Task: estimate the DFT (r2SCAN) result for CaSrNaSiO₄F (P2₁/c).
Answer: magnetic moment 0.00 μB per atom